Simulation summary

| crystal | system | functional | remark | H uptake energy of the interface relative to the stoichiometric interface and H2 at 0 K, uncorrected [eV per H added] |
|---|---|---|---|---|
| polar Pca2_1 HfO2(001) slab between the (110) faces of two tungsten electrodes shorted together | 8 cation planes thick, bcc W strained to fit the film, abrupt single-domain model, polarization counted from cubic fluorite, with 1/2 H added for each outermost cation at its top interface, polarized toward the top interface | RPBE on r2SCAN+rVV10 geometries | not checked against measurements; includes any change in the interface's reconstruction | -0.41 |
| a shorted capacitor of polar (Pca21) ZrO2 (001) between W(110) electrodes | 8 cation planes thick, bcc W strained to fit the film, abrupt single-domain model, polarization counted from cubic fluorite, with 1/2 H added for each outermost cation at its top interface, polarized away from the top interface | LDA on r2SCAN+rVV10 geometries | not checked against measurements; includes any change in the interface's reconstruction | -0.69 |
| a shorted capacitor of wurtzite Al0.67Sc0.33N (0001) between Mo(110) electrodes | 8 cation planes thick, ordered alloy with zigzag chains of the rarer cation, bcc Mo strained to fit the film, abrupt single-domain model, with 1/3 H added for each outermost cation at its top interface, polarized away from the top interface | PBEsol with a finer k-mesh on r2SCAN+rVV10 geometries | not checked against measurements; includes any change in the interface's reconstruction | -0.09 |
| a shorted capacitor of polar (Pca21) ZrO2 (001) between Mo(110) electrodes | 8 cation planes thick, bcc Mo strained to fit the film, abrupt single-domain model, polarization counted from cubic fluorite, with 1/2 H added for each outermost cation at its top interface, polarized toward the top interface | PBEsol with a finer k-mesh on r2SCAN+rVV10 geometries | not checked against measurements; includes any change in the interface's reconstruction | -0.72 |